Simulation summary

[HSE06 hybrid DFT] Au1 Co4 Cu3 Ni2 Pt6 (P1): density of states within about 0.4 eV of the Fermi level = 0.299 states/eV per atom, spin polarisation near the Fermi level = -19.32 %, largest spin moment on one atom = 2.271 μB
[HSEsol] Sn4 Ta1 Ti1 (I4/mcm), V_Ta (q = 0) defect, simulation box of 24 atoms: density of states within about 0.4 eV of the Fermi level = 0.453 states/eV per atom
[BLYP] LaAg2Al3 (P6/mmm): density of states within about 0.4 eV of the Fermi level = 0.345 states/eV per atom
[rSCAN] rock-salt cadmium oxide (remark: doubtful: the average over energy may be far from the value at the Fermi level itself, and can even change the other way): density of states within about 0.4 eV of the Fermi level = 0.235 states/eV per atom
[HSE12] ordered Sc7Hf0.5Ti0.5 (Amm2), C_i (q = 0) defect, simulation box of 32 atoms: density of states within about 0.4 eV of the Fermi level = 1.033 states/eV per atom
[HSEsol] Pt2 Se10 Ta2 Ti1 (P1), V_Se (q = 0) defect (site 3 of 10), simulation box of 30 atoms: density of states within about 0.4 eV of the Fermi level = 0.249 states/eV per atom
[HSE06 hybrid DFT] Cs3RbK2Bi2 (P3m1), neutral F interstitial, 32-atom cell: density of states within about 0.4 eV of the Fermi level = 1.021 states/eV per atom
[HSE06 hybrid DFT] Al3 Ni1 Rh2 (P4/mmm): density of states within about 0.4 eV of the Fermi level = 0.260 states/eV per atom, shear modulus (Hill average) = 104.2 GPa, Young's modulus (Hill average) = 266.5 GPa, elastic constant C11 = 302.6 GPa, elastic constant C12 = 160.8 GPa, elastic constant C13 = 137.1 GPa
[DFT-LDA] C11b HfPd2: density of states within about 0.4 eV of the Fermi level = 0.543 states/eV per atom
[DFT (PBEsol)] Pd2 Se3 (R-3c): density of states within about 0.4 eV of the Fermi level = 0.501 states/eV per atom
[HSE03] C1 In1 N1 Zr3 (P-3m1), Zr_In (q = 0) defect, simulation box of 36 atoms: density of states within about 0.4 eV of the Fermi level = 0.373 states/eV per atom
[HSE06 hybrid DFT] Ni2 Si6 Ti1 (P-3m1): density of states within about 0.4 eV of the Fermi level = 0.283 states/eV per atom
[r2SCAN meta-GGA] Ti2V5W5 (P3m1), Mn substituting for V (next to 2 Ti, 3 V and 9 W), 1 in 15: density of states within about 0.4 eV of the Fermi level = 1.083 states/eV per atom
[HSE06 hybrid DFT] ZrCuSi (Pnma), Zn substituting for Cu, 1 in 8: density of states within about 0.4 eV of the Fermi level = 0.314 states/eV per atom
[DFT (PBEsol)] pyrochlore Y2V2O7: density of states within about 0.4 eV of the Fermi level = 0.477 states/eV per atom, spin polarisation near the Fermi level = 97.84 %, largest spin moment on one atom = 0.870 μB
[HSE06 hybrid DFT] Hf1 Rh1 Zn2 (Cmm2): density of states within about 0.4 eV of the Fermi level = 0.407 states/eV per atom